Calculated properties

Co2(AsO4)Cl in P21/m | PBEsol | formation energy per atom: -0.9 eV/atom
MgV2O5 in Cmcm, No. 63 | r²SCAN+U | formation energy per atom: -2.6 eV/atom